crystal; space group; case; experiment; theory; result
Li5CoMn2O8; C2; -; -; PBE+U; "a-axis lattice constant 10.12 Å; b-axis length 5.724 Å; unit-cell edge length c 4.949 Å; ∠(a, c) of the conventional cell 109.5 deg"
Ba2ZrTiO6; Fm-3m; -; -; GGA-PBEsol; "a-axis lattice constant 8.142 Å; D_calc 6.273 g/cm³; ⟨dNN⟩ 2.169 Å"
tin nitride; P31c; -; Sn3N4 (γ, spinel, Fd-3m): density = 7.42 g/cm³; GGA-PBEsol; "a-axis lattice constant 9.107 Å; unit-cell edge length c 6.591 Å; D_calc 5.783 g/cm³; ⟨dNN⟩ 2.030 Å; closest interatomic contact involving tin 2.025 Å"
TiNbTa2Si8; C222; -1.2% biaxial strain in the (010) plane; -; GGA-PBE; "a-axis lattice constant 4.749 Å; b-axis length 8.456 Å; unit-cell edge length c 17.14 Å; D_calc 7.018 g/cm³; ⟨dNN⟩ 2.522 Å; minimum distance from Ti to its nearest neighbors 2.549 Å"